Rb₂SrSnTe₄ (I4̄2m, No. 121)
functional: SCAN+rVV10
calculated smallest valence-to-conduction band gap at the same k-point: 1.491 eV

ZnSnF₆(101̄0) surface (R3̄, No. 148), thickness t = 7.6 Å
functional: DFT-HSE06
calculated smallest valence-to-conduction band gap at the same k-point: 4.288 eV

CdHgS₂(101̄0) surface (R3̄m, No. 166), thickness t = 7.1 Å
functional: HSEsol
calculated smallest valence-to-conduction band gap at the same k-point: 1.162 eV

Rb₂AgCl₇ (C2/m, No. 12)
functional: DFT-HSE06
calculated smallest valence-to-conduction band gap at the same k-point: 1.879 eV

BaScCuTe₃(001) surface (P2₁/m, No. 11), thickness t = 9.2 Å
functional: HISS+SOC
calculated smallest valence-to-conduction band gap at the same k-point: 1.769 eV

Cd₂SnBr₆ (C2/m, No. 12), 2D form, 1 monolayer
functional: rVV10
calculated smallest valence-to-conduction band gap at the same k-point: 2.695 eV

BaTeO₄(001) surface (P2₁/c, No. 14), thickness t = 6.8 Å
functional: LAK
calculated smallest valence-to-conduction band gap at the same k-point: 3.371 eV

KHBr₂(100) surface (I4/mcm, No. 140), thickness t = 10.9 Å
functional: HISS+SOC
calculated smallest valence-to-conduction band gap at the same k-point: 5.938 eV

InGaTe₂(101) surface (I4/mcm, No. 140), thickness t = 5.2 Å
functional: DFT-HSE06
calculated smallest valence-to-conduction band gap at the same k-point: 0.785 eV

LiBaBi(112̄0) surface (P6₃/mmc, No. 194), thickness t = 12.4 Å
functional: DFT-r2SCAN
calculated smallest valence-to-conduction band gap at the same k-point: 0.678 eV

Na₂ZrSe₃(010) surface (C2/m, No. 12), thickness t = 17.9 Å
functional: vdW-DF-cx
calculated smallest valence-to-conduction band gap at the same k-point: 1.064 eV

Hf₃ZrS₂Se₆ (Pm, No. 6), 2D form, 1 monolayer
functional: HSE06+D3
calculated smallest valence-to-conduction band gap at the same k-point: 1.382 eV

IrSiTe(010) surface (P2₁/c, No. 14), thickness t = 6.3 Å
functional: HSEsol
calculated smallest valence-to-conduction band gap at the same k-point: 0.592 eV

Hf3Se4Te2 (C2/m)
functional: DFT-r2SCAN
calculated smallest valence-to-conduction band gap at the same k-point: 0.511 eV

KCaBrI₂(010) surface (P2₁/m, No. 11), thickness t = 9.2 Å
functional: HISS+SOC
calculated smallest valence-to-conduction band gap at the same k-point: 4.953 eV

4H-SiC
functional: DFT-HSE06
calculated smallest valence-to-conduction band gap at the same k-point: 4.437 eV
expt.: SiC (cubic, F-43m): smallest direct gap 6.0 eV (300 K)